First-principles data

Crystal  Case  Theory  Remark  Result
amorphous InGaZnO4  O atom (bonded to 2 In and 1 Zn; 3.01 Å from the defect) at an O vacancy (charge +2; the missing O was bonded to 1 In, 1 Ga and 1 Zn; nearest metals In at 2.1 Å, Ga at 2.3 Å, Zn at 2.4 Å, In at 3.0 Å and In at 3.4 Å)  HSE06 on r2SCAN geometries  such values missed their lab check; a learned potential made the glass  ¹⁷O NMR quadrupolar coupling parameter C_Q 4.97 MHz
amorphous 2:1:1 indium-gallium-zinc oxide  O atom (bonded to 2 In and 2 Zn; 2.77 Å from the defect) at an O vacancy (charge +2; the missing O was bonded to 3 In and 1 Zn; nearest metals In at 2.4 Å, Zn at 2.5 Å, In at 2.6 Å, In at 2.6 Å and In at 3.4 Å)  HSE06 on r2SCAN geometries  such values missed their lab check; a learned potential made the glass  ¹⁷O NMR quadrupolar coupling parameter C_Q -1.82 MHz
amorphous In2O3  O atom (bonded to 4 In; 3.32 Å from the defect) at an O vacancy (charge 0; the missing O was bonded to 3 In; nearest metals In at 1.9 Å, In at 2.4 Å, In at 3.1 Å, In at 3.7 Å and In at 3.8 Å)  HSE06 on r2SCAN geometries  such values missed their lab check; a learned potential made the glass; the structure isn't a minimum in HSE06; it may ionize in a larger cell; includes a lasting rearrangement of the glass  ¹⁷O NMR quadrupolar coupling parameter C_Q -2.58 MHz
amorphous In-Ga-Zn oxide (In:Ga:Zn = 2:1:3)  O atom (bonded to 3 In and 1 Zn; 3.72 Å from the defect) at interstitial H (charge +1; as a hydroxyl; nearest metals Ga at 2.4 Å, In at 2.6 Å, In at 2.7 Å, In at 2.8 Å and In at 3.1 Å)  LAK on r2SCAN geometries  such values missed their lab check; a learned potential made the glass  ¹⁷O NMR quadrupolar coupling parameter C_Q 1.91 MHz
amorphous In-Ga-Zn oxide (In:Ga:Zn = 5:1:6)  O atom (neighbours Zn at 2.00 Å (which has 5 O), In at 2.16 Å (6 O), In at 2.20 Å (6 O), In at 2.21 Å (6 O); 3.61 Å from the defect) at an O vacancy holding one H (charge -1; as H on metal; the missing O was bonded to 4 In; nearest metals In at 1.7 Å, In at 2.2 Å, In at 2.3 Å, In at 2.6 Å and In at 3.7 Å)  r²SCAN  such values missed their lab check; a learned potential made the glass; it may ionize in a larger cell; metals trap two of the electrons, and in HSE06 such forms are almost never as stable as charge +1  ¹⁷O NMR quadrupolar coupling parameter C_Q 2.47 MHz; electric field gradient asymmetry parameter 0.03
amorphous 2:2:1 indium-gallium-zinc oxide  O atom (bonded to 1 In and 2 Ga at 1.84 to 2.17 Å), defect-free, melt-quenched sample 7  r²SCAN  such values missed their lab check; a learned potential made the glass  ¹⁷O NMR quadrupolar coupling parameter C_Q 5.34 MHz; electric field gradient asymmetry parameter 0.03
amorphous 4:2:3 indium-gallium-zinc oxide  O atom (bonded to 1 In, 1 Ga and 1 Zn; 3.31 Å from the defect) at an O vacancy (charge +2; the missing O was bonded to 1 In, 1 Ga and 2 Zn; nearest metals Zn at 2.3 Å, Zn at 2.3 Å, Ga at 2.9 Å, Ga at 3.2 Å and In at 3.7 Å)  LAK on r2SCAN geometries  such values missed their lab check; a learned potential made the glass; includes a lasting rearrangement of the glass  ¹⁷O NMR quadrupolar coupling parameter C_Q 5.20 MHz
amorphous 1:3:2 indium-gallium-zinc oxide  O atom (bonded to 3 In and 1 Ga; 3.72 Å from the defect) at an O vacancy holding one H (charge -1; as H on metal; the missing O was bonded to 1 In and 3 Ga; nearest metals Ga at 1.8 Å, Ga at 2.2 Å, In at 2.2 Å, Ga at 2.4 Å and Ga at 3.0 Å)  r²SCAN  such values missed their lab check; a learned potential made the glass; metals trap two of the electrons, and in HSE06 such forms are almost never as stable as charge +1; includes a lasting rearrangement of the glass  ¹⁷O NMR quadrupolar coupling parameter C_Q -2.62 MHz; electric field gradient asymmetry parameter 0.43
amorphous Ga-Zn oxide (Ga:Zn = 5:1)  O atom (bonded to 3 Ga; 3.56 Å from the defect) at an O vacancy (charge +2; the missing O was bonded to 4 Ga; nearest metals Ga at 1.9 Å, Ga at 2.1 Å, Ga at 2.2 Å, Ga at 2.4 Å and Ga at 3.6 Å)  r²SCAN  such values missed their lab check; a learned potential made the glass  ¹⁷O NMR quadrupolar coupling parameter C_Q 5.35 MHz; electric field gradient asymmetry parameter 0.54
amorphous In-Zn-O with In:Zn = 1:1  O atom (of a hydroxyl; neighbours Zn at 2.14 Å (which has 4 O), In at 2.19 Å (5 O), In at 2.23 Å (6 O); H at 1.022 Å; 1.02 Å from the defect) at interstitial H (charge -1; as a hydroxyl; nearest metals Zn at 2.5 Å, In at 2.6 Å, In at 2.7 Å, Zn at 2.8 Å and In at 2.8 Å)  r²SCAN  such values missed their lab check; a learned potential made the glass; it may ionize in a larger cell; metals trap two of the electrons, and in HSE06 such forms are almost never as stable as charge +1; includes a lasting rearrangement of the glass  ¹⁷O NMR quadrupolar coupling parameter C_Q -2.66 MHz; electric field gradient asymmetry parameter 0.84
amorphous In-Ga-O with In:Ga = 1:1  O atom (bonded to 3 In; 3.26 Å from the defect) at interstitial H (charge -1; as a hydroxyl; nearest metals In at 2.7 Å, In at 2.7 Å, Ga at 2.9 Å, In at 3.0 Å and In at 3.0 Å)  HSE06 on r2SCAN geometries  such values missed their lab check; a learned potential made the glass; metals trap two of the electrons, and in HSE06 such forms are almost never as stable as charge +1  ¹⁷O NMR quadrupolar coupling parameter C_Q 5.01 MHz
amorphous 1:3:6 indium-gallium-zinc oxide  O atom (bonded to 1 In, 1 Ga and 2 Zn; 3.90 Å from the defect) at an O vacancy (charge 0; the missing O was bonded to 1 In, 2 Ga and 1 Zn; nearest metals Ga at 1.6 Å, Ga at 1.7 Å, Zn at 1.8 Å, In at 2.8 Å and Ga at 3.2 Å)  HSE06 on r2SCAN geometries  such values missed their lab check; a learned potential made the glass  ¹⁷O NMR quadrupolar coupling parameter C_Q 3.87 MHz
amorphous 10:1:1 indium-gallium-zinc oxide  O atom (bonded to 3 In; 2.83 Å from the defect) at interstitial H (charge -1; as a hydroxyl; nearest metals In at 2.6 Å, In at 2.6 Å, In at 2.6 Å, In at 2.7 Å and In at 3.4 Å)  r²SCAN  such values missed their lab check; a learned potential made the glass; it may ionize in a larger cell; metals trap two of the electrons, and in HSE06 such forms are almost never as stable as charge +1  ¹⁷O NMR quadrupolar coupling parameter C_Q 5.78 MHz; electric field gradient asymmetry parameter 0.64
amorphous Ga-Zn-O with Ga:Zn = 1:5  O atom (bonded to 1 Ga and 2 Zn at 1.79 to 1.91 Å), defect-free, melt-quenched sample 1  HSE06 on r2SCAN geometries  such values missed their lab check; a learned potential made the glass  ¹⁷O NMR quadrupolar coupling parameter C_Q 3.76 MHz
amorphous In-Zn-O with In:Zn = 1:3  O atom (bonded to 3 In and 1 Zn; 3.03 Å from the defect) at an O vacancy holding two H (charge 0; as two H on metals; the missing O was bonded to 1 In and 3 Zn; nearest metals Zn at 1.9 Å, Zn at 2.1 Å, Zn at 2.2 Å, In at 2.3 Å and Zn at 3.0 Å)  r²SCAN  such values missed their lab check; a learned potential made the glass  ¹⁷O NMR quadrupolar coupling parameter C_Q 1.68 MHz; electric field gradient asymmetry parameter 0.71